Computed values

wurtzite BeO [P63mc], W on Be's site by HSE06 -> r$_{min}$(W–O), charge state q = +1 1.88 angstrom, off-center displacement of W (charge state +1) 0.33 angstrom, r$_{min}$(W–O), charge state q = 0 1.97 angstrom, off-center displacement of W (charge state 0) 0.42 angstrom, r$_{min}$(W–O), charge state q = -1 1.97 angstrom, off-center displacement of W (charge state -1) 0.59 angstrom